DFT results

crystal	space group	functional	polycrystalline longitudinal sound velocity [km/s]	S-wave velocity of the polycrystalline material [km/s]	elastic Debye temperature θD [K]
Be3HgS4 (beryllium mercury sulfide)	P-43m	PET-OMAD-S (machine-learned potential)	5.621	3.045	396.5